Simulation summary

| crystal | symmetry | method | result |
|---|---|---|---|
| niobium vanadium gallium carbide (Nb₂V₄Ga₃C₃) | C2/c | DFT (r2SCAN) | ⟨q_Bader⟩(Nb) 1.34 e; ⟨q_Bader⟩(V) 1.20 e; ⟨q_Bader⟩(Ga) -0.68 e; ⟨q_Bader⟩(C) -1.82 e |
| GdPdIn2 | Cmcm | DFT (r2SCAN) | ⟨q_Bader⟩(Gd) 1.50 e; ⟨q_Bader⟩(Pd) -1.18 e; ⟨q_Bader⟩(In) -0.16 e |
| Sr2IrCuC | P4/mmm | DFT (r2SCAN) | ⟨q_Bader⟩(Sr) 1.39 e; ⟨q_Bader⟩(Ir) -0.68 e; ⟨q_Bader⟩(Cu) -0.88 e; ⟨q_Bader⟩(C) -1.22 e |
| YHf₂NiCu₂Al₃ | Amm2 | DFT (r2SCAN) | ⟨q_Bader⟩(Y) 1.59 e; ⟨q_Bader⟩(Hf) 1.44 e; ⟨q_Bader⟩(Ni) -2.88 e; ⟨q_Bader⟩(Cu) -2.07 e; ⟨q_Bader⟩(Al) 0.85 e |
| Y4SbAs2 | Cmcm | r2SCAN+rVV10 | ⟨q_Bader⟩(Y) 1.55 e; ⟨q_Bader⟩(Sb) -2.01 e; ⟨q_Bader⟩(As) -2.10 e |
| NpP₂S₆ | P4₂/m | r2SCAN+rVV10 | ⟨q_Bader⟩(Np) 2.07 e; ⟨q_Bader⟩(P) 1.38 e; ⟨q_Bader⟩(S) -0.80 e |
| lead yttrium silver sulfide (PbYAgS₃) | C2/m | DFT (r2SCAN) | ⟨q_Bader⟩(Ag) 0.38 e; ⟨q_Bader⟩(Pb) 1.15 e; ⟨q_Bader⟩(Y) 2.03 e; ⟨q_Bader⟩(S) -1.19 e |
| Ba₂RhOF₆ | Cc | DFT (r2SCAN) | ⟨q_Bader⟩(Ba) 1.74 e; ⟨q_Bader⟩(Rh) 1.82 e; ⟨q_Bader⟩(O) -0.83 e; ⟨q_Bader⟩(F) -0.74 e |
| Ba3In2(AsO4)4 | P21/c | DFT (r2SCAN) | ⟨q_Bader⟩(Ba) 1.68 e; ⟨q_Bader⟩(In) 2.07 e; ⟨q_Bader⟩(As) 2.80 e; ⟨q_Bader⟩(O) -1.28 e |
| Ruddlesden-Popper dicalcium manganate | I4₁/acd | r2SCAN+U | ⟨q_Bader⟩(Ca) 1.58 e; ⟨q_Bader⟩(Mn) 2.01 e; ⟨q_Bader⟩(O) -1.29 e |
| lanthanum magnesium zinc germanide (LaMgZn₂Ge₂) | P3̄m1 | DFT (r2SCAN) | ⟨q_Bader⟩(La) 1.45 e; ⟨q_Bader⟩(Mg) 1.56 e; ⟨q_Bader⟩(Zn) -0.21 e; ⟨q_Bader⟩(Ge) -1.30 e |
| C₁₀H₁₂O₂S₄W | P1̄ | r2SCAN+rVV10 | ⟨q_Bader⟩(W) 1.64 e; ⟨q_Bader⟩(H) 0.05 e; ⟨q_Bader⟩(C) 0.09 e; ⟨q_Bader⟩(O) -1.19 e; ⟨q_Bader⟩(S) -0.18 e |
| thulium nickel indium germanide (Tm₄Ni₂InGe₄) | C2/m | DFT (r2SCAN) | ⟨q_Bader⟩(Tm) 1.53 e; ⟨q_Bader⟩(Ni) -0.57 e; ⟨q_Bader⟩(In) -0.49 e; ⟨q_Bader⟩(Ge) -1.12 e |
| BiAm3Ru4O14 | R-3m | DFT (r2SCAN) | ⟨q_Bader⟩(Bi) 1.95 e; ⟨q_Bader⟩(Am) 2.14 e; ⟨q_Bader⟩(Ru) 1.85 e; ⟨q_Bader⟩(O) -1.13 e |
| Y₃Cu₃Ga₈ intermetallic | C2/m | DFT (r2SCAN) | ⟨q_Bader⟩(Y) 1.62 e; ⟨q_Bader⟩(Cu) -0.55 e; ⟨q_Bader⟩(Ga) -0.40 e |
| YAgTeS | R3̄m | r2SCAN+rVV10 | ⟨q_Bader⟩(Ag) 0.20 e; ⟨q_Bader⟩(Y) 1.98 e; ⟨q_Bader⟩(Te) -0.84 e; ⟨q_Bader⟩(S) -1.34 e |